Calculated properties

When CdSb2 (P-3m1) is calculated with r2SCAN+D4, the volume per atom is 27.8 Å^3/atom.

When MnScO3 (P21/c) is calculated with Boltzmann equation in r2SCAN, the r2SCAN BTE coherent share of κ_lat at 300 K is 26.87 % and the mean phonon Γ/ω at 300 K (r2SCAN BTE) is 3.45 %.